Computed values

## amorphous indium zinc oxide with an atomic In:Zn ratio of 5:1, In atom (bonded to 5 O; 2.64 Å from the defect) at interstitial H (charge +1; as a hydroxyl; nearest metals Zn at 2.4 Å, In at 2.6 Å, Zn at 2.7 Å, In at 2.7 Å and In at 2.8 Å)
HSE06 on r2SCAN geometries results
remark: such values missed their lab check, which had only other elements; a learned potential made the glass
¹¹⁵In nuclear quadrupole coupling constant (C_Q): -220 MHz

## amorphous indium gallium oxide with an atomic In:Ga ratio of 3:1, In atom (bonded to 5 O at 2.04 to 2.26 Å), quenched sample no. 8, free of defects
DFT-r2SCAN results
remark: such values missed their lab check, which had only other elements; a learned potential made the glass
¹¹⁵In nuclear quadrupole coupling constant (C_Q): 196 MHz
quadrupolar asymmetry: 0.52

## amorphous In-Zn oxide (In:Zn = 1:1), In atom (bonded to 5 O; to 6 O without the defect; 3.79 Å from the defect) at an O vacancy (charge +2; the missing O was bonded to 1 In and 2 Zn; nearest metals Zn at 2.1 Å, Zn at 2.1 Å, In at 2.5 Å, In at 3.4 Å and Zn at 3.5 Å)
HSE06 on r2SCAN geometries results
remark: such values missed their lab check, which had only other elements; a learned potential made the glass
¹¹⁵In nuclear quadrupole coupling constant (C_Q): 188 MHz

## amorphous mixed oxide of indium, gallium and zinc in the atomic proportions 2:1:1, In atom (bonded to 6 O; 3.85 Å from the defect) (the lower in coupling of 2 such) at an O vacancy holding two H (charge 0; as two H on metals; the missing O was bonded to 3 In; nearest metals In at 1.9 Å, In at 2.1 Å, In at 2.3 Å, In at 3.1 Å and Ga at 3.4 Å)
HSE06 on r2SCAN geometries results
remark: such values missed their lab check, which had only other elements; a learned potential made the glass
¹¹⁵In nuclear quadrupole coupling constant (C_Q): 128 MHz

## amorphous form of In₂O₃, In atom (bonded to 7 O; 3.68 Å from the defect) at interstitial H (charge -1; as a hydroxyl; nearest metals In at 2.6 Å, In at 2.7 Å, In at 2.7 Å, In at 2.7 Å and In at 2.9 Å)
HSE06 on r2SCAN geometries results
remark: such values missed their lab check, which had only other elements; a learned potential made the glass; it may ionize in a larger cell; metals trap two of the electrons, and in HSE06 such forms are almost never as stable as charge +1
¹¹⁵In nuclear quadrupole coupling constant (C_Q): 154 MHz

## amorphous mixed oxide of indium, gallium and zinc in the atomic proportions 5:1:3, In atom (bonded to 5 O; to 4 O without the defect; 3.59 Å from the defect) at an O vacancy with one H 3.0 Å away (charge -1; as H on metal; the missing O was bonded to 1 Ga and 2 Zn; the metals nearest to the vacant site are Ga at 1.6 Å, Zn at 1.7 Å, Zn at 2.0 Å, Zn at 3.0 Å and Zn at 3.2 Å)
LAK on r2SCAN geometries results
remark: such values missed their lab check, which had only other elements; a learned potential made the glass; it may ionize in a larger cell; metals trap two of the electrons, and in HSE06 such forms are almost never as stable as charge +1; the sign means little, as η is near 1
¹¹⁵In nuclear quadrupole coupling constant (C_Q): 268 MHz

## amorphous In-Zn oxide (In:Zn = 1:2), In atom (bonded to 6 O at 2.12 to 2.26 Å), defect-free, quenched sample 4
HSE06 on r2SCAN geometries results
remark: such values missed their lab check, which had only other elements; a learned potential made the glass
¹¹⁵In nuclear quadrupole coupling constant (C_Q): -179 MHz

## amorphous indium gallium oxide with an atomic In:Ga ratio of 1:1, In atom (bonded to 6 O at 2.05 to 2.49 Å), quenched sample no. 5, free of defects
HSE06 on r2SCAN geometries results
remark: such values missed their lab check, which had only other elements; a learned potential made the glass; the sign means little, as η is near 1
¹¹⁵In nuclear quadrupole coupling constant (C_Q): 144 MHz

## amorphous indium zinc oxide with an atomic In:Zn ratio of 1:3, In atom (with a share of the trapped electrons; neighbours O at 2.21, 2.23, 2.27 and 2.42 Å; nearest metal Zn at 2.75 Å; 1.99 Å from the defect) at an O vacancy holding one H (charge -1; as H on metal; the missing O was bonded to 1 In and 3 Zn; nearest metals Zn at 1.3 Å, In at 2.0 Å, Zn at 2.1 Å, Zn at 2.3 Å and Zn at 3.1 Å)
DFT-r2SCAN results
remark: such values missed their lab check, which had only other elements; a learned potential made the glass; it may ionize in a larger cell; metals trap two of the electrons, and in HSE06 such forms are almost never as stable as charge +1
¹¹⁵In nuclear quadrupole coupling constant (C_Q): -239 MHz
quadrupolar asymmetry: 0.87

## amorphous mixed oxide of indium, gallium and zinc in the atomic proportions 2:3:1, In atom (bonded to 6 O; 3.87 Å from the defect) at an O vacancy (charge +2; the missing O was bonded to 1 In and 2 Ga; nearest metals Ga at 1.9 Å, Ga at 2.3 Å, In at 2.5 Å, In at 3.0 Å and Ga at 3.2 Å)
LAK on r2SCAN geometries results
remark: such values missed their lab check, which had only other elements; a learned potential made the glass
¹¹⁵In nuclear quadrupole coupling constant (C_Q): 58 MHz

## amorphous indium gallium oxide with an atomic In:Ga ratio of 1:2, In atom (bonded to 6 O; 2.55 Å from the defect) at interstitial H (charge +1; as a hydroxyl; nearest metals Ga at 2.4 Å, Ga at 2.5 Å, In at 2.5 Å, Ga at 2.6 Å and In at 2.8 Å)
HSE06 on r2SCAN geometries results
remark: such values missed their lab check, which had only other elements; a learned potential made the glass
¹¹⁵In nuclear quadrupole coupling constant (C_Q): -229 MHz

## amorphous mixed oxide of indium, gallium and zinc in the atomic proportions 3:1:1, In atom (bonded to 5 O; to 6 O without the defect; 2.61 Å from the defect) at an O vacancy (charge 0; the missing O was bonded to 4 In; nearest metals In at 1.9 Å, In at 2.3 Å, In at 2.6 Å, In at 2.6 Å and In at 2.8 Å)
HSE06 on r2SCAN geometries results
remark: such values missed their lab check, which had only other elements; a learned potential made the glass; it may ionize in a larger cell
¹¹⁵In nuclear quadrupole coupling constant (C_Q): 185 MHz